{"compound": "Tl3H2F", "space_group": "I4/mmm", "method": "GW (G₀W₀@r2SCAN)", "calculated min. direct gap [eV]": 1.693}
{"compound": "K2PbBr4", "space_group": "C2/m", "method": "PBEsol", "polycrystalline transverse sound velocity [km s⁻¹]": 1.327, "Debye temperature from elastic wave velocities [K]": 134.3}
{"compound": "Li2SiO3", "space_group": "Cmc2_1", "method": "DSH", "calculated min. direct gap [eV]": 9.859}
{"compound": "AlGa3O4", "space_group": "C2", "method": "r2SCAN+D4", "volume per atom [Å^3/atom]": 13.1}